DFT results

Formula & Space group & Case & Functional & Remark & Result \\
\hline
borosilicate glass with four B to 15 Si (modelled as Si30B8O72) & - & one He atom, at one cell's lowest site, centred 3.21 Å from the nearest atom of the undisturbed glass, closest contact He to O 3.21 Å & rev-vdW-DF2 on r2SCAN+rVV10 geometries & not checked against measurements; the glass is a bond-switching model & gas insertion energy E$_{ins}$ (w.r.t. the free gas, negative for binding) -0.06 eV \\
Al$_3$Ru$_2$ & #139 & Os-for-Al substitution, most stable of the symmetry-inequivalent sites, chemical-potential limits from the pure elements or the onset of spontaneous vacancies, other compounds neglected & optB86b-vdW on r2SCAN geometries & not checked against measurements & Os impurity formation energy in the Ru-rich limit, referenced to bulk Os 1.47 eV; Os impurity formation energy in the Al-rich limit, referenced to bulk Os 2.58 eV \\
AlRh & #221 & S at an interstitial site, ground-state configuration, S adjacent to 2 Al and 4 Rh, S$_2$ gas as the S reservoir & PBEsol on rescaled r2SCAN geometries & not checked against measurements; the small cell strains the interstitial, raising its energy & E$_{sol}$ (no ZPE) 4.49 eV; solution energy including r2SCAN zero-point energy 4.54 eV \\
one excess Pt atom in organosilicate low-k dielectric (SiCOH) with 1/4 of bridges as CH$_2$ & - & charge state q = 0, lowest-energy site per supercell, averaged over supercells & r2SCAN & not checked against measurements; the glass is a bond-switching model & solution energy referenced to bulk Pt 2.25 eV; formation energy with μ_Pt set to the energy of an isolated Pt atom -3.41 eV \\
Ta$_5$N$_6$ & #193 & Ni at an interstitial site & PBEsol on r2SCAN geometries & not checked against measurements & solution energy of Ni relative to bulk Ni 2.25 eV \\
TiC & #225 & Os-for-Ti substitution & r2SCAN & not checked against measurements & dissolution energy of Os with elemental bulk Os and Ti as reference states 3.33 eV \\
amorphous La$_2$Si$_2$O$_7$ with one added Ni atom & - & in charge state +1, E$_F$ = (E$_{VBM}$ + E$_{CBM}$)/2, averaged over the most favourable site per cell & r2SCAN+rVV10 on r2SCAN geometries & not checked against measurements; a learned potential made the glass; the glass settled further in some cells & solution energy referenced to bulk Ni 0.72 eV; formation energy with μ_Ni set to the energy of an isolated Ni atom -4.12 eV \\
amorphous LaAlO$_3$ with one added Co atom & - & charge state q = 0, lowest-energy site per supercell, averaged over supercells & HSE06 on r2SCAN geometries & not checked against measurements; a learned potential made the glass & formation energy with μ_Co set to the energy of an isolated Co atom -1.20 eV \\
amorphous W$_{64}$B$_{20}$N$_{16}$ with one added V atom & - & geometry-optimized from the largest cavities, site average & r2SCAN & not checked against measurements; a learned potential made the glass & solution energy referenced to bulk V -0.49 eV \\
WN & #221 & He at an interstitial site, ground-state configuration, He in 6-fold N coordination, gaseous He as reservoir & r2SCAN+rVV10 on rescaled r2SCAN geometries & not checked against measurements & E$_{sol}$ (no ZPE) 1.44 eV; solution energy including r2SCAN zero-point energy 1.57 eV \\
amorphous MgSiO$_3$ with one added Mo atom & - & in charge state +3, E$_F$ = (E$_{VBM}$ + E$_{CBM}$)/2, averaged over the most favourable site per cell & HSE06 on r2SCAN geometries & not checked against measurements; a learned potential made the glass & formation energy with μ_Mo set to the energy of an isolated Mo atom -3.25 eV \\
Ta$_4$N$_3$ & #139 & Cu at an interstitial site, defect rock salt, vacancies ordered & r2SCAN & not checked against measurements; the ideal crystal is unstable in this method & solution energy of Cu relative to bulk Cu 3.44 eV \\
Ti$_2$CN & #141 & Zr-for-Ti substitution, atomically ordered alloy & optB86b-vdW on r2SCAN geometries & not checked against measurements & dissolution energy of Zr with elemental bulk Zr and Ti as reference states 0.56 eV \\
TaN & P-62m & Zn on N's site & RPBE on r2SCAN geometries & not checked against measurements; may not be converged with the cell's size & heat of solution of zinc (references: bulk Zn, N$_2$) 7.31 eV \\
TiSi & Pnma & Sn on Ti's site & RPBE on r2SCAN geometries & not checked against measurements & dissolution energy of Sn with elemental bulk Sn and Ti as reference states 4.54 eV \\
TiB$_2$ & #191 & Y-for-Ti substitution & r2SCAN & not checked against measurements; may not be converged with the cell's size & dissolution energy of Y with elemental bulk Y and Ti as reference states 2.90 eV \\